fluorinated monoclinic HfO2(001) with a bridging-F coverage of 7.6 nm⁻², recoil ejection of Hf from the surface, kick 50° from the outward normal at a random open azimuth to the Hf atom, which has 4 Hf-O and 2 Hf-F bonds to the surface and lies 1.13 Å below the highest atom, 1.06 nm² cell at 0 K, one trajectory after a recoil of 36.23 eV, the departing fragment being the kicked atoms with any ligands that hung on them, less any that have broken away / r2SCAN molecular dynamics (remark: may be off, as the trajectory didn't conserve energy well) / upward displacement of the departing fragment at t = 117.59 fs 3.50 angstrom / upward displacement of the departing fragment at t = 152.63 fs 4.00 angstrom / upward displacement of the departing fragment at t = 193.41 fs 4.51 angstrom